Calculated properties

## AgGaS2 [R3m]
rSCAN results
calculated smallest direct gap: 1.195 eV
measured: AgGaS2 (chalcopyrite, I-42d): band gap 2.55 eV

## HfO5W [I4mm]
PBE results
calculated smallest direct gap: 1.547 eV